Simulation summary

compound	space group	system	theory	remark	E_surf [J m⁻²]
CsNa2F3	Immm	(010) surface, 11.4 Å film	SOGGA	doubtful: it includes the strain energy of another functional's geometry	0.29
SrPtZn(112̄0) surface	P6̄m2, No. 187	10.8 Å film	optB88-vdW	doubtful: it includes the strain energy of another functional's geometry	1.00
SrIn2P2	R-3m	(11-20) surface, 8.2 Å film	r2SCAN+D3(BJ)-ATM	-	0.89
ScNiGa2	Cmcm	(001) surface, 12.8 Å film	DFT-PBEsol	-	1.91
Be₂Ru(101̄0) surface	P6₃/mmc, No. 194	7.5 Å film	MS-PBEl	doubtful: it includes the strain energy of another functional's geometry	3.09
Ag₉Cu(110) surface	P4/mmm, No. 123	6.1 Å film	EAM (force field)	-	0.95
Ag2Cu4Al	R3m	(11-20) surface, 4.1 Å film	PET-OMat-S (machine-learned potential)	-	1.19
TiW3	R-3m	(0001) surface, 3.7 Å film	r2SCAN+rVV10+SOC	-	3.54
ζ-V₄C₃(112̄0) surface	-	4.3 Å film	DFT (r2SCAN)	-	3.38
Sc₅Ag₄Al(110) surface	P4/mmm, No. 123	4.8 Å film	r2SCAN+D3(BJ)	-	1.53
BaNiO3	P63mc	(11-20) surface, 11.2 Å film	PET-OMat-S (machine-learned potential)	-	0.86
ScPtAgIn(110) surface	F4̄3m, No. 216	11.6 Å film	PET-MAD-S 1.6 (machine-learned potential)	-	1.12
MgZn3S4	Cm	(010) surface, 9.6 Å film	SG4	doubtful: it includes the strain energy of another functional's geometry	0.44
Zn₃Se₂Te(010) surface	Cc, No. 9	6.1 Å film	r2SCAN+D4	-	0.47
ZrMoN₂(101̄0) surface	P31m, No. 157	6.0 Å film	HISS	doubtful: it includes the strain energy of another functional's geometry	3.31
magnesium boron nitride (Mg₃BN₃)	P6₃/m, No. 176	(0001) surface, 6.7 Å film	DFT (r2SCAN)	-	0.78
La2PdNiCu	P21/m	(010) surface, 4.1 Å film	DFT (r2SCAN)	-	1.02
TbRh₂B₂C(100) surface	I4/mmm, No. 139	7.5 Å film	DFT-PBEsol	-	2.15
Sc₂ZrPd(110) surface	P4/mmm, No. 123	7.0 Å film	HISS	doubtful: it includes the strain energy of another functional's geometry	1.40
ordered W₀.₆₂₅Mo₀.₃₇₅(101̄0) surface	R32, No. 155	8.2 Å film	DFT (r2SCAN)	-	3.61
BaCaZnIn(110) surface	F4̄3m, No. 216	5.5 Å film	BEEF-vdW	doubtful: it includes the strain energy of another functional's geometry	0.45
Nb₂FeGa₃(101̄0) surface	P6₃/mmc, No. 194	8.7 Å film	HISS	doubtful: it includes the strain energy of another functional's geometry	1.82
Ta₂AlC MAX phase(101̄0) surface	-	8.0 Å film	DFT-PBEsol	-	3.24
ScV₄Ru₅(110) surface	P4/mmm, No. 123	4.2 Å film	MACE-MPA-0 (machine-learned potential)	-	2.01